First-principles data

interstitial H in amorphous InGaZnO4 (168-atom sample no. 6) was studied in DD-PBE0 + transition-state theory with r²SCAN prefactors (remark: a learned potential made the glass; the activation energy is too high, to judge by measurements), where its activation energy for defect diffusion (charge +1, 100–400 °C) equals 1.35 eV and its log10 D_0 (cm²/s), q = +1, 100–400 °C equals -1.7.